compound, system, method, remark, result
CH3CHCH adsorbed on Ru(10-11), -, optB88-vdW//rev-vdW-DF2, the same calculation in rev-vdW-DF2 missed its lab check, formation energy (against CH4(g) and H2(g)) 1.60 eV
N_O in a-InGaZnO4, "at an O site originally bonded to Zn at 1.91 Å, In at 2.16 Å, In at 2.16 Å, In at 2.29 Å, Fermi level at the conduction band minimum, against ½N2 and ½O2", HSE, "a learned potential made the glass; not checked against measurements, and a related check on crystals missed; a single hole may be bound too weakly; one site in one model", formation energy (charge 0) 4.96 eV
Mo(111) with adsorbed SiHF2, -, r²SCAN+rVV10//rev-vdW-DF2, the same calculation in rev-vdW-DF2 missed its lab check, "formation energy (against HF(g), SiH4(g) and H2(g)) -5.07 eV"